Q: What does r²SCAN give for the (100) surface of La2NBi (space group P4/nmm) (11.9 Å slab)?
A: The average nearest-neighbor distance ⟨d_NN⟩ is 2.571 Å, the film thickness (nucleus to nucleus) is 9.879 Å and the separation of the closest pair of atoms is 2.174 Å.

Q: What does r²SCAN give for the (101) surface of Ba2La4As3N2 (space group I4/mmm) (9.5 Å film)?
A: The average nearest-neighbor distance ⟨d_NN⟩ is 2.639 Å, the film thickness (nucleus to nucleus) is 8.992 Å and the separation of the closest pair of atoms is 2.216 Å.